First-principles data

Within DFT-PBE, the calcium yttrium nickel antimonide CaY<sub>2</sub>Ni<sub>3</sub>Sb<sub>3</sub> (space group P3m1, No. 156) is found to have a mass per unit volume of 6.43 g/cm³, a formation energy with respect to competing phases of 42 meV per atom, a cohesive energy (E<sub>coh</sub>) of 4.41 eV per atom and a D(E<sub>F</sub>) of 0.40 per eV per atom.

Within DFT (r2SCAN), SrCaCrTcO<sub>6</sub> (space group P2<sub>1</sub>, No. 4) is found to have a mass per unit volume of 5.40 g/cm³, a formation energy with respect to competing phases of 5 meV per atom, a cohesive energy (E<sub>coh</sub>) of 5.64 eV per atom and a D(E<sub>F</sub>) of 0.35 per eV per atom.

Within DFT (r2SCAN), NaLiMg2F6 (space group Immm) is found to have a mass per unit volume of 3.01 g/cm³, a formation energy with respect to competing phases of 33 meV per atom and a cohesive energy (E<sub>coh</sub>) of 4.64 eV per atom.

the hafnium tungsten oxide HfWO<sub>5</sub> (space group C2/c, No. 15) was studied in DFT-PBE, where its mass per unit volume equals 5.89 g/cm³ and its cohesive energy (E<sub>coh</sub>) equals 7.00 eV per atom.